Computed values

formula, symmetry, system, method, remark, result
clean Si(001)-2×1, -, "reaction PH3(g) → PH2* + H* (dissociative adsorption; PH2 goes to the Si atom and H to the Sn atom) at the two atoms of one dimer (bare Si and bare Sn), 2.36 nm² cell", rev-vdW-DF2//r2SCAN+rVV10, not checked against measurements, "ΔE_ads before reaction (negative if bound) -1.24 eV; energy of reaction, from isolated reactants to product -1.28 eV; reaction energy at the most stable site found, from separated reactants to product -1.41 eV"
Σ9 (552)/(-1-12)[1-10] asymmetric tilt grain boundary in bcc Fe, -, -, r2SCAN meta-GGA, this method missed its lab check; r2SCAN probably overstates its magnetism, grain boundary energy per unit area 1.331 J m-2; grain-boundary free volume per unit area 0.29 Å
"(Ca, Ti)-codoped w-AlN with Ca on 8.33% and Ti on 8.33% of cation sites", -, "(0001) film at +2% biaxial strain, one quasi-random Al40Ca4Ti4N48 cell", r2SCAN meta-GGA, the same calculation in r2SCAN+rVV10 missed its lab check, thickness-mode electromechanical coupling coefficient kt² 14.5 %
dissociative attachment process e + CHF₂Cl → Cl + CHF₂⁻ in the gas phase, -, -, B2GP-PLYP-D3(BJ)//ωB97X-D3(BJ), not checked against measurements, thermochemical threshold Eth(0 K) 2.93 eV
gaseous Fe(CO)4(SMe2), -, name: tetracarbonyl(dimethyl sulfide)iron, ωB97M-V//ωB97X-D3(BJ), -, "ΔE_relax (cation, neutral geometry → cation geometry) -0.85 eV"
HBr* on Al-terminated Al₃Ta(110), -, -, rev-vdW-DF2, this method missed its lab check on binding energies, harmonic free energy of adsorption at 10 Pa and 200 °C 0.67 eV; harmonic free energy of adsorption at 10 Pa and 300 °C 0.87 eV; harmonic free energy of adsorption at 10 Pa and 400 °C 1.06 eV
bare (110)-oriented molybdenum surface, -, "C atom (in C3H9Si; bonded to 3 H and Si) of reacted SiMe3Cl (split into C3H9Si (on Mo) and Cl (on Mo)), coverage 0.89 per nm²", PBEsol ΔSCF on r2SCAN+rVV10 geometries, "its lab check passed, but had no case like this; other products may be lower", Fermi-referenced C 1s XPS binding energy calibrated to a single measured peak 283.85 eV
"lone Bi atom on a free-standing 1H-MoS₂ sheet, one layer thick, with Re substituting for one Mo", -, -, HSE06+rVV10 on r2SCAN+rVV10 geometries, the same calculation in r2SCAN+rVV10 missed its lab check, "Eb at the lowest-energy site, relative to the free atom (positive = bound) 0.38 eV; ETS (through-sheet penetration, free atom = 0) 5.60 eV; most favourable site energy, adatom on the perfect sheet taken as zero -0.01 eV; saddle-point energy for permeation through the sheet, relative to an adatom on the pristine sheet 5.97 eV"
BN, F4̄3m, "O in an interstitial position, neutral, 1e20 defects/cm³", r2SCAN + T-matrix and Boltzmann transport, this method missed its lab check, 300 K lattice thermal conductivity with phonon MFPs boundary-limited to 20 nm 57.1 W/m-K; 300 K lattice thermal conductivity with phonon MFPs boundary-limited to 100 nm 141 W/m-K; 300 K lattice thermal conductivity with phonon MFPs boundary-limited to 1000 nm 256 W/m-K
reduced-density amorphous InGaZnO₄ (ρ = 4.75 g cm⁻³), -, "In atom (neighbours O at 2.09, 2.09, 2.13 and 2.13 Å; nearest metal Zn at 3.16 Å; 1.95 Å from the defect) at an O vacancy (charge +1; the missing O was bonded to 2 In and 1 Ga; nearest metals Ga at 1.7 Å, In at 2.0 Å, In at 2.3 Å, Ga at 3.3 Å and Zn at 3.8 Å)", LAK on r2SCAN geometries, a learned potential made the glass; this form is never the stable one in HSE06, s-orbital spin population in the atom's PAW sphere 0.037 electrons; on-site p spin magnetisation within the PAW radius 0.031 electrons; d spin density integrated over the atom's PAW sphere 0.009 electrons
P42/nmc tetragonal modification of Hf₀.₅Zr₀.₅O₂, -, "clamped to the polar phase's (011) plane at -3% biaxial strain, in its own lowest orientation, one quasi-random Hf16Zr16O64 cell", DFT-LDA, "not checked against measurements; the tetragonal cell is distorted, and is tetragonal only on average", mean high-frequency relative permittivity 5.08
"GaN(0001), with three F for every four top Ga atoms", -, "reaction Ga(CH3)* + F* + Al(CH3)3(g) → Ga(CH3)2* + AlF(CH3)2(g) at a top Ga atom (originally bonded to 3 N and 3 F), 1.40 nm² cell", ωB97M-V//r2SCAN+rVV10, not checked against measurements; a state may be metastable; the polar slab has an unscreened field, reaction energy of the ligand's uptake 1.35 eV